Computed values

- COH* → OH* + C* on Al-terminated Al3Ti(110): optB88-vdW//rev-vdW-DF2 (remark: not checked against measurements) reaction energy (each species adsorbed separately) -1.37 eV
- removal of one oxygen atom from an isolated MoO2Cl2(OH2) molecule to leave MoOCl2(OH2): r2SCAN-D4//ωB97X-D3(BJ) (remark: not checked against measurements) bond dissociation energy at 0 K 5.98 eV
- (010)-oriented monoclinic HfO2 between two (001)-oriented TiN electrodes, O atom (bonded to 3 Hf at 1.99 to 2.15 Å; 2.6 Å from the defect's centre; 4.1 Å into the monoclinic HfO2(010) from the electrode's outer plane) at interstitial N (2.1 Å into the monoclinic HfO2(010) from the electrode's outer plane) in a stack: r2SCAN ΔSCF (remark: atoms' shifts narrowly missed their lab check; one small model of the interface; the stack has a lower, rebuilt form; includes a wider rearrangement of the stack; atoms move off their sites; the oxide's binding energies are probably too high) core-level O 1s binding energy (from the Fermi level, calibrated to one measured line) 530.93 eV
- N occupying the oxygen site in amorphous 5:1:6 In-Ga-Zn oxide, originally fourfold-coordinated O site, 2.02 Å to Zn, 2.14 Å to In, 2.24 Å to Zn, 2.36 Å to In: HSE06 (remark: a learned potential made the glass; not checked against measurements, and a related check on crystals missed; one site in one model) transition level above valence band (+1/-1) 1.98 eV